Computed values

α-cristobalite SiO₂(101) with a single-silanol density of 4.9 nm⁻², reaction O-Si(SiCl3)Cl(OH)* + H2O → O-Si(SiCl3)(OH)2* + HCl (co-reactant's ligand exchange; following O-H* + Si2Cl6 → O-Si(SiCl3)Cl2* + HCl and then O-Si(SiCl3)Cl2* + H2O → O-Si(SiCl3)Cl(OH)* + HCl; the grafted Si is bonded to one O of the surface; SiCl3 = trichlorosilyl), 1.63 nm² cell; r²SCAN+rVV10 (remark: charges from the smooth valence density); net Bader charge of the reacting Si at the TS 2.50 e; net Bader charge of the reacting Cl at the TS -0.72 e